diamond (carbon), F<sub>C</sub> defect, defect conc. 1E20/cm3, q = -1, 2 unpaired e⁻, excl. free-carrier scattering
functional: r²SCAN + T-matrix and Boltzmann transport
remark: this method missed its lab check on dopants that give free carriers; leaves out scattering by the defect's spin or reorientation
κ<sub>L</sub> at 200 K: 1150 W m-1 K-1
κ<sub>L</sub> at 400 K: 493 W m-1 K-1
κ<sub>L</sub> at 600 K: 417 W m-1 K-1

wurtzite AlN (P63mc), C on Al's site, charge -1, C relaxed off the site, no free-carrier scattering, 1e20 defects/cm³, averaged over directions
functional: PBEsol (partly with r²SCAN force constants) + T-matrix and Boltzmann transport
remark: the same calculation in r2SCAN missed its lab check on dopants that give free carriers; the defect's scattering is probably a little low
κ<sub>L</sub> at 200 K: 253 W m-1 K-1
κ<sub>L</sub> at 400 K: 122 W m-1 K-1
κ<sub>L</sub> at 600 K: 84.2 W m-1 K-1

zinc-blende silicon carbide, Mn<sub>Si</sub> defect, defect conc. 1E20/cm3, q = +1, 2 unpaired e⁻, excl. free-carrier scattering
functional: HSE06 (partly with r²SCAN force constants) + T-matrix and Boltzmann transport
remark: the same calculation in r2SCAN missed its lab check on dopants that give free carriers; the defect's scattering is probably a little low; leaves out scattering by the defect's spin or reorientation; may not be converged in the phonon mesh; from a small supercell, whose images affect the defect strongly
κ<sub>L</sub> at 200 K: 431 W m-1 K-1
κ<sub>L</sub> at 400 K: 214 W m-1 K-1
κ<sub>L</sub> at 600 K: 149 W m-1 K-1

cubic boron nitride, H<sub>i</sub> defect, neutral charge state, 1 unpaired electron, defect concentration 1 × 10²⁰ cm⁻³
functional: PBEsol (partly with r²SCAN force constants) + T-matrix and Boltzmann transport
remark: the same calculation in r2SCAN missed its lab check; leaves out scattering by the defect's spin or reorientation; from a small supercell, whose images affect the defect strongly
κ<sub>L</sub> at 200 K: 1140 W m-1 K-1
κ<sub>L</sub> at 400 K: 428 W m-1 K-1
κ<sub>L</sub> at 600 K: 320 W m-1 K-1

zinc blende boron monoarsenide, Cu atom occupying a B lattice site, charge -2, no free-carrier scattering, 1e20 defects/cm³
functional: HSE06 (partly with r²SCAN force constants) + T-matrix and Boltzmann transport
remark: the same calculation in r2SCAN missed its lab check on dopants that give free carriers
κ<sub>L</sub> at 200 K: 204 W m-1 K-1
κ<sub>L</sub> at 400 K: 127 W m-1 K-1
κ<sub>L</sub> at 600 K: 101 W m-1 K-1

indium gallium zinc oxide (R3m, no. 160), Sb<sub>Zn</sub> defect, ordered cell, q = +1, no phonon-electron scattering, n<sub>def</sub> = 1e20 cm⁻³, isotropic average
functional: r²SCAN + T-matrix and Boltzmann transport
remark: this method missed its lab check on dopants that give free carriers; the defect's scattering is probably a little low; the real, disordered material conducts heat much less well
κ<sub>L</sub> at 200 K: 17.7 W m-1 K-1
κ<sub>L</sub> at 400 K: 9.84 W m-1 K-1
κ<sub>L</sub> at 600 K: 7.03 W m-1 K-1

silicon, Co<sub>Si</sub> defect, neutral charge state, 1 unpaired electron, defect concentration 1 × 10²⁰ cm⁻³
functional: PBEsol (partly with r²SCAN force constants) + T-matrix and Boltzmann transport
remark: the same calculation in r2SCAN missed its lab check; leaves out scattering by the defect's spin or reorientation; rough, as its electronic state depends on the k-points
κ<sub>L</sub> at 200 K: 52.9 W m-1 K-1
κ<sub>L</sub> at 400 K: 33.6 W m-1 K-1
κ<sub>L</sub> at 600 K: 25.1 W m-1 K-1

aluminum antimonide, C<sub>Al</sub> defect, charge +1, defect conc. 1E20 cm-3, w/o free-carrier scattering
functional: PBEsol (partly with r²SCAN force constants) + T-matrix and Boltzmann transport
remark: the same calculation in r2SCAN missed its lab check on dopants that give free carriers; the defect's scattering is probably a little low
κ<sub>L</sub> at 200 K: 37.4 W m-1 K-1
κ<sub>L</sub> at 400 K: 19.2 W m-1 K-1
κ<sub>L</sub> at 600 K: 12.8 W m-1 K-1

beta-silicon nitride, As<sub>i</sub> defect, orientation-averaged, 1E20 defects/cm3, defect charge +2 e, 1 unpaired e⁻, free-carrier scattering not included
functional: PBEsol (partly with r²SCAN force constants) + T-matrix and Boltzmann transport
remark: the same calculation in r2SCAN missed its lab check on dopants that give free carriers; the defect's scattering is probably a little low; leaves out scattering by the defect's spin or reorientation; this method makes the pure crystal's conductivity far too high; rough, as an atom is too loosely held to be harmonic
κ<sub>L</sub> at 200 K: 137 W m-1 K-1
κ<sub>L</sub> at 400 K: 75.6 W m-1 K-1
κ<sub>L</sub> at 600 K: 51.3 W m-1 K-1

zinc-blende AlP (F-43m), H on P's site, neutral, H relaxed off the site, like an interstitial beside a vacancy, 1e20 defects/cm³
functional: r²SCAN + T-matrix and Boltzmann transport
remark: this method missed its lab check
κ<sub>L</sub> at 200 K: 51.9 W m-1 K-1
κ<sub>L</sub> at 400 K: 31.6 W m-1 K-1
κ<sub>L</sub> at 600 K: 23.5 W m-1 K-1

sapphire (aluminum oxide), C<sub>O</sub> defect, q = +4, C relaxed into a vacancy–C_i-like complex, phonon–electron scattering omitted, n<sub>def</sub> = 1 × 10^20 cm^-3, directional avg.
functional: HSE06 (partly with r²SCAN force constants) + T-matrix and Boltzmann transport
remark: the same calculation in r2SCAN missed its lab check on dopants that give free carriers; the defect's scattering is probably a little low
κ<sub>L</sub> at 200 K: 38.5 W m-1 K-1
κ<sub>L</sub> at 400 K: 18.7 W m-1 K-1
κ<sub>L</sub> at 600 K: 13.3 W m-1 K-1

magnesium oxide, Hf<sub>Mg</sub> defect, charge +2, defect conc. 1E20 cm-3, w/o free-carrier scattering
functional: PBEsol (partly with r²SCAN force constants) + T-matrix and Boltzmann transport
remark: the same calculation in r2SCAN missed its lab check on dopants that give free carriers; the defect's scattering is probably a little low
κ<sub>L</sub> at 200 K: 47.1 W m-1 K-1
κ<sub>L</sub> at 400 K: 28.1 W m-1 K-1
κ<sub>L</sub> at 600 K: 19.3 W m-1 K-1

rutile tin dioxide (P4<sub>2</sub>/mnm, no. 136), Zn<sub>Sn</sub> defect, charge state -2, free-carrier scattering neglected, defect concentration 1 × 10²⁰ cm⁻³, directionally averaged
functional: r²SCAN + T-matrix and Boltzmann transport
remark: this method missed its lab check on dopants that give free carriers; the defect's scattering is probably a little low; the change in the bonds probably reaches beyond the atoms calculated
κ<sub>L</sub> at 200 K: 60.3 W m-1 K-1
κ<sub>L</sub> at 400 K: 28.9 W m-1 K-1
κ<sub>L</sub> at 600 K: 19.0 W m-1 K-1

zinc oxide, N<sub>O</sub> defect, charge state -1, free-carrier scattering neglected, defect concentration 1 × 10²⁰ cm⁻³, directionally averaged
functional: r²SCAN + T-matrix and Boltzmann transport
remark: this method missed its lab check on dopants that give free carriers; the defect's scattering is probably a little low
κ<sub>L</sub> at 200 K: 75.7 W m-1 K-1
κ<sub>L</sub> at 400 K: 31.7 W m-1 K-1
κ<sub>L</sub> at 600 K: 19.2 W m-1 K-1

bixbyite indium(III) oxide, K<sub>In</sub> defect, In site with S<sub>6</sub> symmetry, charge state -2, free-carrier scattering neglected, defect concentration 1 × 10²⁰ cm⁻³
functional: PBEsol (partly with r²SCAN force constants) + T-matrix and Boltzmann transport
remark: the same calculation in r2SCAN missed its lab check on dopants that give free carriers; the defect's scattering is probably a little low; rough, as an atom is too loosely held to be harmonic
κ<sub>L</sub> at 200 K: 18.1 W m-1 K-1
κ<sub>L</sub> at 400 K: 8.40 W m-1 K-1
κ<sub>L</sub> at 600 K: 5.73 W m-1 K-1

indium phosphide, Sb<sub>P</sub> defect, 1 × 10²⁰ neutral defects per cubic centimeter
functional: HSE06 (partly with r²SCAN force constants) + T-matrix and Boltzmann transport
remark: the same calculation in r2SCAN missed its lab check
κ<sub>L</sub> at 200 K: 44.9 W m-1 K-1
κ<sub>L</sub> at 400 K: 24.4 W m-1 K-1
κ<sub>L</sub> at 600 K: 16.6 W m-1 K-1

zinc-blende GaAs (F-43m), C on Ga's site, charge -1, no free-carrier scattering, 1e20 defects/cm³
functional: r²SCAN + T-matrix and Boltzmann transport
remark: this method missed its lab check on dopants that give free carriers; the defect's scattering is probably a little low
κ<sub>L</sub> at 200 K: 28.6 W m-1 K-1
κ<sub>L</sub> at 400 K: 17.5 W m-1 K-1
κ<sub>L</sub> at 600 K: 12.7 W m-1 K-1

monoclinic hafnia, Ta<sub>Hf</sub> defect, charge state +1, free-carrier scattering neglected, defect concentration 1 × 10²⁰ cm⁻³, directionally averaged
functional: HSE06 (partly with r²SCAN force constants) + T-matrix and Boltzmann transport
remark: the same calculation in r2SCAN missed its lab check on dopants that give free carriers; the defect's scattering is probably a little low; the change in the bonds probably reaches beyond the atoms calculated; the host's anharmonic force constants fit less well than usual
κ<sub>L</sub> at 200 K: 20.9 W m-1 K-1
κ<sub>L</sub> at 400 K: 9.37 W m-1 K-1
κ<sub>L</sub> at 600 K: 6.26 W m-1 K-1

aluminum arsenide, Zn<sub>i</sub> defect, charge +2, defect conc. 1E20 cm-3, w/o free-carrier scattering
functional: HSE06 (partly with r²SCAN force constants) + T-matrix and Boltzmann transport
remark: the same calculation in r2SCAN missed its lab check on dopants that give free carriers; the defect's scattering is probably a little low
κ<sub>L</sub> at 200 K: 53.0 W m-1 K-1
κ<sub>L</sub> at 400 K: 30.9 W m-1 K-1
κ<sub>L</sub> at 600 K: 22.5 W m-1 K-1

zinc-blende Ge<sub>0.5</sub>Si<sub>0.5</sub>, B<sub>i</sub> defect, modeled as ordered, q = +1 defects at 1E20/cm³, no phonon scattering by electrons or holes
functional: PBEsol (partly with r²SCAN force constants) + T-matrix and Boltzmann transport
remark: the same calculation in r2SCAN missed its lab check on dopants that give free carriers; from a small supercell, whose images affect the defect strongly; the real, disordered material conducts heat much less well
κ<sub>L</sub> at 200 K: 106 W m-1 K-1
κ<sub>L</sub> at 400 K: 53.3 W m-1 K-1
κ<sub>L</sub> at 600 K: 36.0 W m-1 K-1

baddeleyite (zirconium dioxide), In<sub>Zr</sub> defect, charge state -1, free-carrier scattering neglected, defect concentration 1 × 10²⁰ cm⁻³, directionally averaged
functional: HSE06 (partly with r²SCAN force constants) + T-matrix and Boltzmann transport
remark: the same calculation in r2SCAN missed its lab check on dopants that give free carriers; the defect's scattering is probably a little low; the host's anharmonic force constants fit less well than usual
κ<sub>L</sub> at 200 K: 16.3 W m-1 K-1
κ<sub>L</sub> at 400 K: 7.81 W m-1 K-1
κ<sub>L</sub> at 600 K: 5.44 W m-1 K-1

monoclinic gallium(III) oxide, Mg<sub>Ga</sub> defect, Ga_oct site, charge state -1, n<sub>def</sub> = 1 × 10²⁰ cm⁻³, scattering by free carriers not included, isotropic average
functional: PBEsol (partly with r²SCAN force constants) + T-matrix and Boltzmann transport
remark: the same calculation in r2SCAN missed its lab check on dopants that give free carriers; the defect's scattering is probably a little low
κ<sub>L</sub> at 200 K: 26.6 W m-1 K-1
κ<sub>L</sub> at 400 K: 11.8 W m-1 K-1
κ<sub>L</sub> at 600 K: 7.67 W m-1 K-1

indium arsenide, Se<sub>As</sub> defect, charge +1, defect conc. 1E20 cm-3, w/o free-carrier scattering
functional: PBEsol (partly with r²SCAN force constants) + T-matrix and Boltzmann transport
remark: the same calculation in r2SCAN missed its lab check on dopants that give free carriers; the defect's scattering is probably a little low; the host's gap nearly or wholly closes in this functional
κ<sub>L</sub> at 200 K: 28.8 W m-1 K-1
κ<sub>L</sub> at 400 K: 12.8 W m-1 K-1
κ<sub>L</sub> at 600 K: 7.76 W m-1 K-1

zinc-blende boron phosphide (F-43m, no. 216), C<sub>B</sub> defect, charge +1, defect conc. 1E20 cm-3, w/o free-carrier scattering
functional: HSE06 (partly with r²SCAN force constants) + T-matrix and Boltzmann transport
remark: the same calculation in r2SCAN missed its lab check on dopants that give free carriers
κ<sub>L</sub> at 200 K: 940 W m-1 K-1
κ<sub>L</sub> at 400 K: 338 W m-1 K-1
κ<sub>L</sub> at 600 K: 205 W m-1 K-1